Computed values

gas-phase ion-pair formation e⁻ + Ir(C5Me5)(C2H4) → Ir(C2H4)⁺ + C5Me5⁻ + e⁻
functional: PBE0-D3(BJ)//ωB97X-D3(BJ)
remark: not checked against measurements
reaction threshold energy from thermochemistry at 0 K: 10.33 eV

fragmentation of an isolated SiF3(OH) molecule into SiF3⁻ and OH upon electron attachment
functional: PBE0-D3(BJ)//ωB97X-D3(BJ)
remark: not checked against measurements
reaction threshold energy from thermochemistry at 0 K: 3.41 eV

the gas-phase dissociative electron attachment e⁻ + Al(acac) → Al + acac⁻, acac: acetylacetonato
functional: PBE0-D3(BJ)//ωB97X-D3(BJ)
remark: not checked against measurements
reaction threshold energy from thermochemistry at 0 K: 2.36 eV

the gas-phase dissociative ionization e⁻ + InH2F → InH2⁺ + F + 2 e⁻
functional: ωB97M-V//ωB97X-D3(BJ)
remark: not checked against measurements
reaction threshold energy from thermochemistry at 0 K: 11.75 eV

electron-impact cracking of MgBr(NH2) gas to Mg(NH2)⁺ + Br + 2e⁻
functional: B2GP-PLYP-D3(BJ)//ωB97X-D3(BJ)
remark: not checked against measurements
reaction threshold energy from thermochemistry at 0 K: 11.31 eV

gas-phase dissociative ionization e⁻ + Si(OMe)3(OtBu) → Si(OMe)3⁺ + OtBu + 2 e⁻
functional: PBE0-D3(BJ)//ωB97X-D3(BJ)
remark: not checked against measurements
reaction threshold energy from thermochemistry at 0 K: 11.31 eV

gas-phase dissociative ionization e⁻ + c-C4H6F2 → C4H5F2 (SMILES FC1(F)[CH]CC1) + H⁺ + 2 e⁻, parent molecule: 1,1-difluorocyclobutane
functional: CCSD(T)//ωB97X-D3(BJ)
reaction threshold energy from thermochemistry at 0 K: 17.92 eV

the gas-phase dissociative ionization e⁻ + Ti(vinyl)(OMe)3 → Ti(OMe)3 + C2H3⁺ + 2 e⁻
functional: ωB97M-V//ωB97X-D3(BJ)
remark: not checked against measurements
reaction threshold energy from thermochemistry at 0 K: 11.12 eV

the gas-phase dissociative ionization e⁻ + Si(GeH3)(OMe)3 → Si(GeH3)(OMe)2⁺ + OCH3 + 2 e⁻
functional: B2GP-PLYP-D3(BJ)//ωB97X-D3(BJ)
remark: not checked against measurements
reaction threshold energy from thermochemistry at 0 K: 10.93 eV

the gas-phase ion-pair formation e⁻ + In(hmds) → In⁺ + hmds⁻ + e⁻, hmds: bis(trimethylsilyl)amido
functional: ωB97M-V//ωB97X-D3(BJ)
remark: not checked against measurements
reaction threshold energy from thermochemistry at 0 K: 6.66 eV

gas-phase dissociative electron attachment e⁻ + Cu(acac)(CNMe) → Cu(CNMe)⁻ (as loosely held pieces) + acac, CNMe: methyl isocyanide, acac: acetylacetonato
functional: r²SCAN-D4//ωB97X-D3(BJ)
remark: not checked against measurements
reaction threshold energy from thermochemistry at 0 K: 3.95 eV

the gas-phase dissociative electron attachment e⁻ + SiBr2I2 → SiBr2I⁻ + I
functional: CCSD(T)//ωB97X-D3(BJ)
remark: not checked against measurements
reaction threshold energy from thermochemistry at 0 K: -0.32 eV

gas-phase ion-pair formation e⁻ + Ge(OMe) → Ge⁻ + OCH3⁺ (rearranged) + e⁻
functional: PBE0-D3(BJ)//ωB97X-D3(BJ)
remark: not checked against measurements
reaction threshold energy from thermochemistry at 0 K: 9.60 eV

electron-impact cracking of VO2(OH) gas to VO(OH)⁺ + O + 2e⁻
functional: ωB97M-V//ωB97X-D3(BJ)
remark: not checked against measurements; unsure, as CCSD(T) disagrees
reaction threshold energy from thermochemistry at 0 K: 13.42 eV

gas-phase dissociative electron attachment e⁻ + Mo(cod)(CO)3 → Mo(CO)3⁻ + cod, cod: 1,5-cyclooctadiene
functional: r²SCAN-D4//ωB97X-D3(BJ)
remark: not checked against measurements
reaction threshold energy from thermochemistry at 0 K: 1.04 eV

gas-phase dissociative ionization e⁻ + AlMe(OEt) → Al(OEt)⁺ + CH3 + 2 e⁻
functional: PBE0-D3(BJ)//ωB97X-D3(BJ)
remark: not checked against measurements
reaction threshold energy from thermochemistry at 0 K: 10.03 eV